r2SCAN+rVV10 predicts that the added Mo atom (originally bonded to 4 Mo) carrying 3 HCOO on Mo(110) with an adatom (1.75 nm² cell) (remark: a state may be metastable) has a N_b(Mo–surface), remaining of 4.